r2SCAN+SOC gives the (10-10) facet of Rh<sub>3</sub>W (#194) (14.1 Å film) a work function φ of 4.85 eV. DFT (PBEsol) predicts that the (010) surface of ScIrO4 (P21/c) (7.6 Å film) has a work function φ of 5.98 eV. MVS predicts that the (110) facet of AuCuSn<sub>3</sub> (#2) (7.6 Å film) has a work function φ of 4.26 eV. WC predicts that the (110) facet of AuFeSb<sub>4</sub> (#10) (6.3 Å film) has a work function φ of 4.45 eV. HSEsol predicts that the (110) facet of AuNiSn<sub>6</sub> (#12) (9.9 Å film) has a work function φ of 4.36 eV. DFT (PBEsol) predicts that the (110) surface of FePd2Zn (P4/mmm) (3.9 Å film) has a work function φ of 4.72 eV. DFT (PBEsol) predicts that the (110) facet of ordered MgIn<sub>0.75</sub>Ga<sub>0.25</sub> (#123) (11.3 Å film) has a work function φ of 3.98 eV. r2SCAN-L predicts that the (111) facet of GaMg<sub>3</sub> (#221) (5.0 Å film) has a work function φ of 3.95 eV. HSEsol gives the (111) facet of Ir<sub>3</sub>U (#221) (11.6 Å film) a work function φ of 4.35 eV. vdW-DF3-opt1 gives the (11-20) facet of PSr<sub>2</sub> (#166) (11.1 Å film) a work function φ of 2.79 eV. DFT (PBEsol) gives the (110) facet of HfPdTaTi (#99) (6.8 Å film) a work function φ of 4.30 eV. MS-PBEl gives the (110) facet of HfMo<sub>4</sub>Ta<sub>5</sub> (#123) (9.1 Å film) a work function φ of 4.44 eV. DFT-LDA gives the (100) facet of GeMgMn (#129) (9.6 Å film) a work function φ of 4.45 eV. DFT (r2SCAN) gives the (100) surface of Pt2NiZn (I4/mmm) (7.8 Å film) a work function φ of 5.03 eV. DFT (PBEsol) predicts that the (100) facet of BCaCo<sub>2</sub>P (#107) (7.2 Å film) has a work function φ of 4.17 eV. DFT (r2SCAN) predicts that the (001) surface of IrNiO4 (P2/c) (5.0 Å film) has a work function φ of 6.02 eV. rev-vdW-DF2 predicts that the (11-20) facet of C<sub>2</sub>Nb<sub>2</sub>Ta (#166) (7.8 Å film) has a work function φ of 3.75 eV. hybrid DFT (HSE06) gives a two-dimensional (2D) nanosheet of Sn<sub>2</sub>Te<sub>3</sub> (#166) (2 layers) a work function φ of 4.90 eV. DFT (r2SCAN) gives the (11-20) facet of AlCrN<sub>2</sub>Ti<sub>4</sub> (#187) (4.4 Å film) a work function φ of 3.49 eV. DFT (r2SCAN) predicts that the (100) facet of ordered Ta<sub>0.75</sub>Nb<sub>0.25</sub>N (#44) (4.4 Å film) has a work function φ of 4.17 eV. DFT (PBEsol) predicts that a (110) film of Ta3W (about 9 Å thick, with Mo for the outermost W) has a work function φ of 4.73 eV. DFT (PBEsol) gives the (100) facet of Ag<sub>7</sub>In<sub>3</sub> (#12) (14.6 Å film) a work function φ of 4.24 eV. r2SCAN+SOC predicts that the (100) facet of Au<sub>2</sub>Zr (#139) (8.9 Å film) has a work function φ of 4.17 eV. HSEsol gives the (11-20) facet of GaPdSc (#187) (10.9 Å film) a work function φ of 4.42 eV.